LuHCl in R-3m, sheet, 1 layer by optPBE-vdW → formation energy -1.44 eV per atom
SrMnSi, (100) film, about 10 Å thick (on the ordered crystal's own axes) by HSE12 (remark: doubtful) → work function 3.04 eV
monoclinic indium gallium telluride In3GaTe10 in Cm by TPSSh → calculated band gap 1.36 eV
monoclinic MgZn3Sn2SO7 in Cm, middle pair by DD-RSH-CAM → calculated widest gap near the Fermi level 3.863 eV, calculated gap between filled and empty levels 3.863 eV